Computed values

| formula | symmetry | system | theory | remark | solute-vacancy binding energy (positive if they attract) [eV] |
|---|---|---|---|---|---|
| Al$_3$Ti | I4/mmm, tetragonal | vacancy-assisted Li migration, on the Al sublattice, in a pair with one Al vacancy | r²SCAN | not checked against measurements; the host rearranges differently round the pair and the lone vacancy | 0.39 |
| NiSi | Pnma, orthorhombic | vacancy-assisted Co migration, substitutional on the Si site, paired with a Si vacancy, b < a < c setting | RPBE on r2SCAN geometries | not checked against measurements | -0.20 |